Computed values

solid Gd(thd)3(C7H10N2) (C7H10N2 has SMILES CN(C)c1ccncc1), molecular crystal, space group P21, 2 formula units per primitive cell, hypothetical packing copied from the Tb analogue by rev-vdW-DF2 => mean distance between bonded gadolinium and oxygen atoms 2.316 Å, mean distance between bonded gadolinium and nitrogen atoms 2.529 Å, shortest intermolecular C···H distance 2.68 Å, minimum intermolecular H–H distance 2.12 Å, minimum intermolecular C–C distance 3.39 Å, shortest intermolecular Gd···C distance 4.27 Å